Calculated properties

surface reaction CHCHC(O)CCHC(ads) + O(ads) → CCHC(O)CCHC(ads) + OH(ads) on Mo(110) by harmonic transition-state theory on r2SCAN+rVV10//rev-vdW-DF2 (remark: the same calculation in rev-vdW-DF2 missed its lab check on barriers) => log10 of the forward rate constant in s⁻¹ (200 °C, per site at unit coverages) -2.7, log10 of the forward rate constant in s⁻¹ (300 °C, per site at unit coverages) 0.1, log10 of the forward rate constant in s⁻¹ (400 °C, per site at unit coverages) 2.0, log10 of the backward rate constant in s⁻¹ (300 °C, per site at unit coverages) 8.8
CCHCH(O)CC* → CCCHO* + CHC* on Ru(10-15) by harmonic transition-state theory on rev-vdW-DF2 (remark: this method missed its lab check on barriers) => log10 of the forward rate constant in s⁻¹ (200 °C) 4.1, log10 of the forward rate constant in s⁻¹ (300 °C) 5.8, log10 of the forward rate constant in s⁻¹ (400 °C) 7.1, log10 of the backward rate constant in s⁻¹ (300 °C, per site at unit coverages) -2.3
Al(CH3)2* + RhF6* → Al(CH3)2F* + RhF5* on Rh(111) by harmonic transition-state theory on rev-vdW-DF2 (remark: this method missed its lab check on barriers; the saddle is only one stage's, and another may be higher; a lower minimum lies just before the saddle; DFT didn't follow the whole path) => log10 of the forward rate constant in s⁻¹ (200 °C, per site at unit coverages) 13.0, log10 of the forward rate constant in s⁻¹ (300 °C, per site at unit coverages) 13.0, log10 of the forward rate constant in s⁻¹ (400 °C, per site at unit coverages) 13.0